crystal & system & theory & remark & smallest-magnitude principal value of the ¹¹B hyperfine tensor [MHz] & intermediate-magnitude principal value of A(¹¹B) [MHz] & largest-magnitude principal value of the ¹¹B hyperfine tensor [MHz] & part of the ¹¹B hyperfine constant a$_{iso}$ due to core-electron spin polarization [MHz] \\
\hline
c-BN & missing B atom adjacent to Si at the B position, charge 0, spin 1, about Cs symmetry, nucleus: B with 4 N at 1.53 to 1.58 Å, 1.53 Å from the atom with the most spin, mean of 2 alike & hybrid DFT (HSE06) & in a test radical the isotropic part was over 25% off the all-electron value & -6.62 & -10.9 & -11.7 & 0.97 \\